Formula	Symmetry	Functional	R(450 nm) [%]	R(550 nm) [%]	R(633 nm) [%]	R(650 nm) [%]
V3Ta2Si	P6_3/mmc	DFT (r2SCAN)	56	57	61	61
BaAgSe2	P4/mmm	r2SCAN+rVV10	11	38	49	47
Al2PtFe	Fm-3m	DFT (r2SCAN)	51	59	59	60
AlCa	Pmmn	DFT (r2SCAN)	55	57	59	59
Pd7ScAs2	I4/mmm	DFT (r2SCAN)	55	56	59	59
Sn12Au4Ba	Im-3	DFT (r2SCAN)	65	67	67	67
Hf4AuGeN2	P-6m2	DFT (r2SCAN)	57	51	58	60
Al3MgY5	P6_3/mcm	DFT (r2SCAN)	44	47	48	50